{"formula": "amorphous-phase InGaZnO4", "case": "H atom (of a hydroxyl; nearest O at 0.974 and 2.32 Å; its O has Zn at 2.08 Å (which has 4 O), Ga at 2.13 Å (5 O), In at 2.18 Å (5 O)) at interstitial H (charge +1; as a hydroxyl; nearest metals Zn at 2.5 Å, Ga at 2.5 Å, In at 2.6 Å, In at 3.4 Å and In at 3.4 Å)", "xc": "HSE06 on r2SCAN geometries", "remark": "such values missed their lab check, which had only other elements; a learned potential made the glass", "²H quadrupole coupling constant C_Q [MHz]": 0.277, "electric field gradient asymmetry parameter": 0.06}